At the r2SCAN level, K at the Ta position in hexagonal TaSi2 (space group P6222) shows a Bader charge on K of 0.44 e, a K site moment, m(K) of 0 μB, a trace of the relaxation volume tensor of 13.9 Å³, a shortest potassium-silicon distance of 2.67 Å and a shortest potassium-tantalum distance of 3.27 Å.